Relaxed structures from a DFT study of Co on Si's site at the Lomer edge dislocation in Si (Fd-3m)

They can include metastable forms and reference structures, such as a clean host or a free molecule. Learned potentials proposed many of the starting structures, and made any amorphous part.

The defect in the dipole's cell (CoSi559, charge -1), relaxed in r2SCAN:
560
Lattice="19.118 -19.3038 -1.9265 19.1181 19.3038 1.9234 0 0 15.3992" pbc="T T T"
Si 19.194 -17.246 -0.002
Si 21.212 -15.863 -0.002
Si 17.383 -15.84 -0.002
Si 15.894 -11.675 -0.002
Si 19.628 -11.733 -0.002
Si 23.468 -11.726 -0.002
Si 12.122 -11.56 -0.002
Si 25.448 -10.361 -0.002
Si 14.046 -10.294 -0.001
Si 17.783 -10.311 -0.001
Si 21.551 -10.337 -0.002
Si 8.273 -6.475 0
Si 12.114 -6.474 -0.001
Si 15.83 -6.304 -0.001
Si 19.542 -6.174 -0.002
Si 23.407 -6.147 -0.002
Si 27.359 -6.026 -0.002
Si 31.282 -6.041 -0.002
Si 10.193 -5.239 -0.001
Si 6.491 -5.024 0
Si 13.897 -5.023 -0.001
Si 17.582 -4.807 -0.002
Si 21.407 -4.78 -0.002
Si 25.301 -4.722 -0.002
Si 33.342 -4.74 -0.002
Si 29.333 -4.575 -0.002
Si 9.003 -1.244 -0.001
Si 11.386 -1.245 0
Si 5.41 -0.765 0
Si 14.98 -0.761 -0.001
Si 1.54 -0.708 0
Si 18.863 -0.683 -0.001
Si 35.903 -0.665 -0.003
Si 26.637 -0.642 -0.003
Si 31.959 -0.546 -0.003
Si 22.875 -0.422 -0.001
Si 24.005 2.022 1.688
Si 18.847 -18.59 1.923
Si 17.575 -14.482 1.922
Si 21.392 -14.491 1.923
Si 19.528 -13.102 1.923
Si 23.393 -13.13 1.923
Si 15.821 -12.99 1.923
Si 10.191 -9.018 1.925
Si 14.049 -9.008 1.924
Si 17.788 -8.972 1.923
Si 21.555 -8.944 1.922
Si 25.45 -8.924 1.922
Si 29.313 -8.923 1.923
Si 8.26 -7.751 1.925
Si 12.122 -7.75 1.925
Si 15.893 -7.619 1.923
Si 23.472 -7.555 1.92
Si 19.633 -7.546 1.921
Si 27.38 -7.476 1.922
Si 10.195 -3.993 1.925
Si 6.584 -3.723 1.925
Si 13.808 -3.721 1.925
Si 17.401 -3.447 1.921
Si 21.258 -3.37 1.894
Si 25.195 -3.318 1.921
Si 33.471 -3.342 1.923
Si 29.344 -3.133 1.939
Si 8.506 -2.478 1.924
Si 11.884 -2.478 1.925
Si 4.987 -2.099 1.925
Si 15.405 -2.096 1.923
Si 19.209 -2.034 1.915
Si 35.574 -2.02 1.922
Si 23.117 -1.94 1.877
Si 27.132 -1.923 1.908
Si 31.577 -1.901 1.923
Si 7.935 1.897 1.924
Si 12.443 1.897 1.924
Si 3.935 2.024 1.925
Si 16.44 2.028 1.923
Si 20.286 2.081 1.917
Si 34.514 2.101 1.92
Si 27.601 2.446 1.891
Si 30.988 2.475 1.915
Si 10.189 3.113 1.924
Si 6.04 3.346 1.924
Si 14.335 3.345 1.924
Si 18.273 3.449 1.927
Si 22.105 3.475 1.914
Si 25.64 3.64 1.871
Si 32.912 3.72 1.921
Si 29.282 3.973 1.913
Si 8.255 7.489 1.924
Si 12.128 7.486 1.925
Si 16.033 7.573 1.925
Si 19.87 7.569 1.927
Si 23.609 7.618 1.921
Si 27.374 7.737 1.922
Si 10.193 8.931 1.925
Si 14.056 8.936 1.925
Si 17.95 8.961 1.927
Si 21.722 8.982 1.924
Si 25.453 9.005 1.923
Si 29.306 9.004 1.924
Si 23.681 12.992 1.923
Si 16.114 13.137 1.925
Si 19.977 13.108 1.924
Si 18.115 14.498 1.924
Si 21.93 14.487 1.924
Si 24.528 0.783 3.738
Si 19.196 -17.246 3.848
Si 21.213 -15.862 3.848
Si 17.386 -15.839 3.848
Si 15.892 -11.676 3.848
Si 19.627 -11.733 3.847
Si 23.467 -11.726 3.847
Si 12.12 -11.564 3.845
Si 25.448 -10.361 3.847
Si 14.043 -10.296 3.847
Si 17.782 -10.311 3.848
Si 21.55 -10.336 3.847
Si 15.831 -6.304 3.848
Si 19.549 -6.164 3.836
Si 23.403 -6.149 3.844
Si 27.357 -6.029 3.848
Si 10.194 -5.24 3.849
Si 6.491 -5.025 3.85
Si 13.897 -5.025 3.85
Si 17.583 -4.806 3.845
Si 21.416 -4.763 3.826
Si 25.296 -4.727 3.839
Si 33.341 -4.74 3.849
Si 9.002 -1.244 3.849
Si 11.385 -1.245 3.849
Si 5.409 -0.764 3.85
Si 14.977 -0.762 3.848
Si 1.539 -0.707 3.85
Si 18.854 -0.698 3.844
Si 22.731 -0.653 3.835
Si 35.901 -0.664 3.847
Si 26.664 -0.555 3.808
Si 31.958 -0.542 3.845
Si 7.544 0.546 3.849
Si 12.84 0.546 3.849
Si 3.602 0.67 3.85
Si 16.784 0.673 3.846
Si 20.66 0.726 3.834
Si 34.092 0.768 3.846
Si 28.11 1.242 3.835
Si 30.494 1.244 3.842
Si 10.19 4.575 3.849
Si 6.167 4.745 3.849
Si 14.213 4.743 3.85
Si 21.916 4.817 3.844
Si 25.582 4.968 3.809
Si 33.011 5.023 3.845
Si 29.301 5.224 3.837
Si 8.229 6.04 3.849
Si 12.152 6.038 3.85
Si 19.969 6.198 3.85
Si 23.679 6.296 3.84
Si 27.365 6.435 3.828
Si 31.221 6.465 3.843
Si 21.723 10.318 3.849
Si 25.455 10.289 3.848
Si 19.88 11.74 3.85
Si 23.613 11.678 3.849
Si 22.119 15.843 3.849
Si 18.295 15.869 3.849
Si 20.311 17.251 3.849
Si 8.274 -6.476 3.85
Si 12.113 -6.477 3.852
Si 31.284 -6.045 3.855
Si 29.333 -4.586 3.854
Si 18.102 4.815 3.851
Si 16.104 6.172 3.852
Si 17.954 10.349 3.852
Si 14.059 10.369 3.851
Si 16.038 11.736 3.851
Si 12.136 11.819 3.851
Si 24.107 2.086 5.729
Si 18.847 -18.59 5.773
Si 17.577 -14.481 5.773
Si 21.392 -14.491 5.773
Si 19.529 -13.101 5.773
Si 23.393 -13.129 5.772
Si 15.823 -12.988 5.775
Si 10.182 -9.034 5.774
Si 14.047 -9.011 5.773
Si 17.79 -8.968 5.769
Si 21.552 -8.943 5.771
Si 25.448 -8.924 5.772
Si 29.312 -8.923 5.774
Si 8.26 -7.754 5.774
Si 12.115 -7.76 5.773
Si 15.891 -7.619 5.772
Si 23.469 -7.554 5.77
Si 19.635 -7.539 5.765
Si 27.377 -7.476 5.772
Si 10.193 -3.993 5.774
Si 6.583 -3.722 5.774
Si 13.806 -3.721 5.774
Si 17.393 -3.451 5.772
Si 21.224 -3.418 5.768
Si 25.166 -3.333 5.768
Si 33.462 -3.339 5.772
Si 29.312 -3.108 5.768
Si 8.505 -2.477 5.774
Si 11.882 -2.479 5.774
Si 4.986 -2.099 5.775
Si 15.401 -2.096 5.773
Si 19.201 -2.042 5.77
Si 23.064 -2.002 5.766
Si 35.568 -2.018 5.772
Si 27.054 -1.881 5.758
Si 31.566 -1.892 5.771
Si 7.937 1.897 5.774
Si 12.448 1.896 5.774
Si 3.935 2.025 5.775
Si 16.45 2.024 5.773
Si 20.31 2.057 5.768
Si 34.517 2.102 5.771
Si 27.617 2.472 5.765
Si 30.996 2.475 5.769
Si 10.191 3.113 5.774
Si 6.041 3.346 5.774
Si 14.342 3.344 5.774
Si 18.291 3.439 5.773
Si 22.123 3.458 5.764
Si 25.694 3.714 5.764
Si 32.918 3.723 5.772
Si 29.305 3.988 5.769
Si 8.255 7.489 5.774
Si 12.129 7.486 5.775
Si 16.034 7.572 5.776
Si 19.877 7.561 5.775
Si 23.614 7.611 5.767
Si 27.365 7.717 5.759
Si 10.193 8.931 5.775
Si 14.057 8.936 5.776
Si 17.955 8.957 5.776
Si 21.726 8.977 5.771
Si 25.455 9 5.771
Si 29.297 8.992 5.766
Si 23.682 12.991 5.774
Si 16.113 13.138 5.776
Si 19.978 13.107 5.775
Si 18.115 14.497 5.775
Si 21.93 14.486 5.774
Si 19.196 -17.246 7.698
Si 21.213 -15.862 7.698
Si 17.386 -15.839 7.698
Si 15.896 -11.671 7.699
Si 19.627 -11.731 7.698
Si 23.467 -11.725 7.697
Si 12.121 -11.563 7.702
Si 25.446 -10.36 7.697
Si 14.044 -10.294 7.7
Si 17.787 -10.303 7.698
Si 21.549 -10.335 7.697
Si 8.273 -6.476 7.698
Si 12.111 -6.478 7.696
Si 15.828 -6.305 7.698
Si 19.537 -6.18 7.698
Si 23.399 -6.154 7.697
Si 27.351 -6.027 7.697
Si 31.274 -6.032 7.697
Si 10.192 -5.24 7.698
Si 6.49 -5.025 7.698
Si 13.895 -5.026 7.697
Si 17.579 -4.808 7.698
Si 21.4 -4.789 7.698
Si 25.29 -4.727 7.697
Si 33.337 -4.737 7.697
Si 29.313 -4.564 7.697
Si 9.002 -1.244 7.699
Si 11.385 -1.245 7.699
Si 5.409 -0.764 7.699
Si 14.978 -0.763 7.698
Si 1.538 -0.707 7.699
Si 18.852 -0.703 7.698
Si 22.726 -0.66 7.698
Si 35.901 -0.664 7.697
Si 26.662 -0.546 7.697
Si 31.957 -0.542 7.697
Si 7.544 0.546 7.699
Si 12.841 0.546 7.699
Si 3.602 0.67 7.699
Si 16.785 0.671 7.698
Si 20.66 0.718 7.698
Si 24.53 0.772 7.698
Si 34.093 0.769 7.697
Si 28.115 1.247 7.697
Si 30.498 1.246 7.698
Si 10.191 4.575 7.699
Si 6.167 4.745 7.699
Si 14.217 4.741 7.699
Si 18.112 4.807 7.699
Si 21.932 4.806 7.698
Si 25.6 5.009 7.698
Si 33.014 5.025 7.698
Si 29.307 5.23 7.697
Si 8.229 6.04 7.699
Si 12.155 6.037 7.699
Si 16.11 6.167 7.699
Si 19.98 6.19 7.698
Si 23.679 6.305 7.698
Si 27.383 6.459 7.698
Si 31.226 6.469 7.697
Si 17.955 10.348 7.699
Si 21.727 10.312 7.698
Si 25.457 10.283 7.698
Si 14.059 10.368 7.702
Si 16.039 11.735 7.7
Si 19.883 11.737 7.699
Si 23.615 11.674 7.698
Si 12.137 11.817 7.704
Si 22.117 15.844 7.698
Si 18.291 15.87 7.699
Si 20.308 17.252 7.698
Si 18.847 -18.591 9.623
Si 17.575 -14.482 9.623
Si 21.392 -14.491 9.623
Si 19.528 -13.101 9.623
Si 23.393 -13.129 9.622
Si 15.822 -12.988 9.623
Si 10.191 -9.018 9.623
Si 14.05 -9.008 9.624
Si 17.791 -8.968 9.627
Si 21.553 -8.943 9.624
Si 25.449 -8.924 9.623
Si 29.312 -8.923 9.621
Si 8.261 -7.751 9.624
Si 12.123 -7.75 9.623
Si 15.894 -7.617 9.624
Si 23.47 -7.554 9.625
Si 19.636 -7.539 9.63
Si 27.377 -7.476 9.622
Si 10.193 -3.994 9.623
Si 6.583 -3.723 9.623
Si 13.805 -3.723 9.623
Si 17.393 -3.452 9.624
Si 21.224 -3.418 9.627
Si 25.166 -3.333 9.627
Si 33.462 -3.339 9.622
Si 29.312 -3.109 9.626
Si 8.505 -2.478 9.623
Si 11.882 -2.479 9.624
Si 4.986 -2.099 9.624
Si 15.401 -2.097 9.623
Si 19.201 -2.042 9.627
Si 23.064 -2.002 9.63
Si 35.569 -2.019 9.622
Si 27.054 -1.881 9.637
Si 31.566 -1.893 9.623
Si 7.937 1.897 9.624
Si 12.448 1.896 9.624
Si 3.935 2.025 9.624
Si 16.45 2.024 9.624
Si 20.31 2.057 9.628
Si 34.517 2.102 9.622
Si 27.617 2.471 9.629
Si 30.996 2.475 9.626
Si 10.191 3.112 9.624
Si 6.041 3.346 9.624
Si 14.342 3.344 9.624
Si 18.291 3.439 9.625
Si 22.123 3.458 9.633
Si 25.694 3.714 9.632
Si 32.917 3.722 9.623
Si 29.305 3.988 9.626
Si 8.254 7.489 9.624
Si 12.129 7.485 9.624
Si 16.036 7.569 9.622
Si 19.877 7.561 9.622
Si 23.614 7.611 9.628
Si 27.366 7.717 9.636
Si 10.193 8.93 9.624
Si 14.06 8.931 9.623
Si 17.955 8.956 9.622
Si 21.726 8.977 9.625
Si 25.455 9 9.625
Si 29.298 8.992 9.629
Si 23.681 12.991 9.621
Si 16.11 13.14 9.623
Si 19.976 13.108 9.622
Si 18.113 14.498 9.623
Si 21.929 14.486 9.622
Si 24.107 2.086 9.667
Si 19.195 -17.246 11.548
Si 21.212 -15.863 11.547
Si 17.383 -15.84 11.548
Si 15.894 -11.675 11.548
Si 19.628 -11.733 11.548
Si 23.468 -11.726 11.547
Si 12.123 -11.56 11.549
Si 25.448 -10.361 11.548
Si 14.046 -10.293 11.548
Si 17.783 -10.31 11.549
Si 21.551 -10.336 11.548
Si 8.274 -6.475 11.549
Si 12.115 -6.474 11.548
Si 15.831 -6.303 11.55
Si 27.357 -6.029 11.547
Si 31.284 -6.045 11.539
Si 10.194 -5.239 11.549
Si 6.491 -5.024 11.549
Si 13.898 -5.023 11.549
Si 33.341 -4.74 11.546
Si 29.333 -4.586 11.54
Si 9.002 -1.244 11.548
Si 11.385 -1.245 11.549
Si 5.41 -0.765 11.549
Si 14.977 -0.763 11.549
Si 1.539 -0.708 11.549
Si 35.902 -0.664 11.547
Si 31.958 -0.542 11.549
Si 7.544 0.545 11.549
Si 12.84 0.546 11.549
Si 3.602 0.67 11.549
Si 34.092 0.768 11.547
Si 10.19 4.575 11.549
Si 6.166 4.745 11.549
Si 14.213 4.742 11.549
Si 18.102 4.813 11.547
Si 33.012 5.025 11.548
Si 8.228 6.04 11.549
Si 12.152 6.037 11.548
Si 16.105 6.171 11.547
Si 19.969 6.198 11.547
Si 17.954 10.349 11.546
Si 21.724 10.318 11.547
Si 25.456 10.289 11.548
Si 14.06 10.367 11.545
Si 16.038 11.735 11.546
Si 19.88 11.74 11.547
Si 23.613 11.679 11.547
Si 12.137 11.817 11.543
Si 22.117 15.843 11.548
Si 18.291 15.869 11.548
Si 20.309 17.252 11.548
Si 19.55 -6.164 11.559
Si 23.403 -6.149 11.551
Si 17.583 -4.805 11.552
Si 21.416 -4.763 11.569
Si 25.296 -4.727 11.555
Si 18.854 -0.698 11.552
Si 22.731 -0.653 11.561
Si 26.664 -0.555 11.586
Si 16.784 0.672 11.55
Si 20.66 0.726 11.562
Si 28.11 1.242 11.559
Si 30.494 1.244 11.553
Si 21.916 4.817 11.553
Si 25.583 4.968 11.587
Si 29.302 5.224 11.557
Si 23.679 6.296 11.556
Si 27.365 6.435 11.567
Si 31.221 6.465 11.55
Si 24.528 0.783 11.657
Si 18.848 -18.591 13.473
Si 17.576 -14.482 13.472
Si 21.392 -14.491 13.472
Si 19.528 -13.102 13.472
Si 23.393 -13.13 13.472
Si 15.822 -12.99 13.473
Si 10.19 -9.019 13.474
Si 14.049 -9.008 13.473
Si 17.788 -8.972 13.473
Si 21.555 -8.943 13.473
Si 25.45 -8.924 13.472
Si 29.313 -8.923 13.472
Si 8.26 -7.75 13.474
Si 12.121 -7.751 13.473
Si 15.893 -7.618 13.474
Si 23.472 -7.555 13.474
Si 19.633 -7.546 13.475
Si 27.38 -7.476 13.473
Si 10.195 -3.993 13.474
Si 6.584 -3.722 13.474
Si 13.809 -3.72 13.474
Si 17.401 -3.447 13.476
Si 21.258 -3.371 13.501
Si 25.195 -3.318 13.474
Si 33.471 -3.342 13.471
Si 29.344 -3.133 13.456
Si 8.506 -2.478 13.474
Si 11.884 -2.478 13.474
Si 4.987 -2.099 13.474
Si 15.405 -2.095 13.474
Si 19.209 -2.034 13.482
Si 35.573 -2.02 13.471
Si 23.117 -1.94 13.519
Si 27.132 -1.923 13.486
Si 31.577 -1.901 13.471
Si 7.935 1.897 13.474
Si 12.443 1.896 13.474
Si 3.935 2.024 13.474
Si 16.44 2.027 13.474
Si 20.287 2.08 13.48
Si 34.514 2.101 13.472
Si 27.602 2.447 13.503
Si 30.989 2.476 13.48
Si 10.189 3.112 13.474
Si 6.04 3.346 13.473
Si 14.335 3.345 13.474
Si 18.274 3.448 13.471
Si 22.106 3.475 13.483
Si 25.641 3.64 13.524
Si 32.913 3.721 13.472
Si 29.283 3.973 13.481
Si 8.255 7.489 13.473
Si 12.128 7.486 13.473
Si 16.033 7.573 13.472
Si 19.87 7.569 13.47
Si 23.609 7.618 13.475
Si 27.374 7.737 13.473
Si 10.193 8.931 13.473
Si 14.056 8.936 13.472
Si 17.95 8.961 13.471
Si 21.722 8.982 13.472
Si 25.453 9.005 13.472
Si 29.306 9.005 13.471
Si 23.681 12.992 13.472
Si 16.113 13.137 13.472
Si 19.977 13.108 13.473
Si 18.115 14.498 13.473
Si 21.929 14.486 13.473
Si 24.006 2.022 13.708
Si 7.544 0.545 15.399
Si 12.841 0.546 15.399
Si 3.603 0.67 15.399
Si 16.786 0.676 15.398
Si 20.672 0.743 15.398
Co 24.68 0.741 15.398
Si 34.092 0.764 15.396
Si 28.094 1.163 15.397
Si 30.487 1.233 15.397
Si 10.189 4.575 15.398
Si 6.166 4.745 15.398
Si 14.211 4.744 15.399
Si 18.099 4.816 15.398
Si 21.897 4.834 15.398
Si 25.602 5.014 15.397
Si 33.013 5.023 15.396
Si 29.304 5.231 15.397
Si 8.228 6.04 15.398
Si 12.151 6.038 15.398
Si 16.101 6.172 15.399
Si 19.958 6.212 15.398
Si 23.672 6.303 15.398
Si 27.382 6.464 15.397
Si 31.225 6.467 15.396
Si 17.954 10.349 15.398
Si 21.723 10.318 15.398
Si 25.455 10.29 15.397
Si 14.059 10.369 15.398
Si 16.038 11.736 15.398
Si 19.88 11.741 15.398
Si 23.613 11.679 15.397
Si 12.136 11.819 15.397
Si 22.119 15.843 15.398
Si 18.295 15.869 15.398
Si 20.311 17.251 15.398
